r²SCAN run on PtPd₃Ge₂ [P6̄m2] finished: ΔE_f = -0.38 eV atom⁻¹
GGA-PBEsol run on MgSnF₆ [P3̄1c] (remark: doubtful) finished: reciprocal of the direction-averaged inverse hole effective mass = 5.529 m₀
r²SCAN run on Fe3Ni7 [C2/m] finished: lattice parameter a = 12.76 angstrom, cell length b = 3.534 angstrom, lattice parameter c = 4.964 angstrom, D_calc = 8.781 g cm⁻³, mean NN distance = 2.463 angstrom, angle between the a and c axes of the conventional cell = 102.1 degrees
GGA-PBEsol run on ScCrO₄ [I4₁/amd], FM spin arrangement finished: electronic density of states near the Fermi level (within about 0.4 eV) = 0.406 states/eV per atom, electron spin polarization in an energy window around E_F = 89.70 %, maximum local spin moment = 0.881 μ_B